Compound & Space group & Case & Theory & Remark & Result \\
\hline
MoRu & P-3m1 & - & MS-PBEl & - & V/N 15 Å3/atom \\
RuNi2Si2 & #139 & - & rSCAN & - & theoretical band gap E_g 0.0 eV \\
Mn3CoPtNi & #99 & - & LDA & doubtful: it includes the strain energy of another functional's geometry & formation enthalpy 0.1 eV per atom \\
IrAuF6 & #148 & - & TM & doubtful: it includes the strain energy of another functional's geometry & formation enthalpy -1.2 eV per atom \\
W2Co3PtNi2 & Pmm2 & +1.5% uniaxial strain along [001] & HSE & - & theoretical band gap E_g 0.0 eV \\
H8Ni3P2O12 & P21/c & - & PBEsol+SOC & doubtful & hole eff. mass (directional harmonic avg.) 5.561 mₑ \\
K2NiF4-type La2NiO4 & - & shear strain of +3.6% between the [100] and [001] directions & GGA-PBEsol & not the ground state & net magnetization 0.1 μB per atom \\
MgHg3Se2Te2 & #35 & - & LDA & - & formation enthalpy -0.4 eV per atom \\
SnPt3S3Se5 & #6 & +2% biaxial (001) strain at constant perpendicular cell length & r2SCAN+D3(BJ) & - & average nearest-neighbor distance ⟨d_NN⟩ 2.478 Å; distance from platinum to the closest atom in its first coordination shell 2.416 Å; maximum first-shell bond length around platinum 2.544 Å \\
GaAlAs2 & #26 & - & GGA-PBEsol & doubtful & orientationally averaged electronic relative permittivity ε_r,∞ 11.31; long-wavelength refractive index n_∞ averaged over polarisation directions 3.363 \\
CsCuBr3 (cesium copper tribromide) & #139 & +2.4% strain applied along the [001] axis & r2SCAN0 & doubtful & theoretical E_g^dir 1.304 eV \\
CoAsO4 & C2/m & - & r2SCAN+rVV10 & - & ρ 5.382 g/cm3; average nearest-neighbor distance ⟨d_NN⟩ 1.854 Å; a-axis lattice constant 10.09 Å; lattice parameter b 2.829 Å; lattice parameter c 4.851 Å; cell angle beta (conventional cell) 118.1 deg \\
Mg6Pd4ZnCdSi4 & #8 & - & LDA & - & density of electronic states g(E) within roughly 0.4 eV on either side of the Fermi level 0.275 states/eV per atom \\
TiTaS2Se2 & #12 & - & TM & doubtful: it includes the strain energy of another functional's geometry & formation enthalpy -1.1 eV per atom \\
C10H10Br6IN2P & C2/m & - & PET-MAD-S 1.6+D3(BJ) (machine-learned potential) & - & formation enthalpy -0.2 eV per atom \\
Nb4Co5Ni3 & #6 & - & LDA & - & density of electronic states g(E) within roughly 0.4 eV on either side of the Fermi level 1.447 states/eV per atom \\